Computed values

Compound & Symmetry & Case & Theory & dNN(In) at the dislocation core, q = 0 [angstrom] & Löwdin atomic charge of In at the dislocation core (defect charge state 0) [e] & Distance from the dislocation core center to the most stable site, q = 0 [angstrom] & Excess Voronoi cell volume in the defect-free core at its preferred segregation site (charge state 0) [%] \\
\hline
InP (indium phosphide) & F-43m & substitutional In on the P site at the In-core 90° Shockley partial, Burgers vector 1/6⟨112⟩, line along ⟨110⟩, glide plane (111), core structure: glide set, with the double-period reconstruction, one defect per 16.7 Å of line & r2SCAN & 2.71 & -0.30 & 0.3 & 0.9 \\